| Compound | Symmetry | Functional | Result |
|---|---|---|---|
| Ta4HgTe2 | I4/mmm | r2SCAN | theoretical density 12.15 g/cc; energy above the convex hull of competing phases 22 meV/atom; cohesive energy 5.47 eV atom⁻¹; total density of states (TDOS) at E_F 0.63 per eV per atom |
| (041)-oriented AlW2B2 surface | Cmmm | r2SCAN | specific surface energy 2.44 J/m^2 |